Calculated properties

Formula; Space group; Theory; Average of the 7 shortest interatomic distances from the Sn site [Å]
O4SnZr; Pc; r²SCAN; 2.220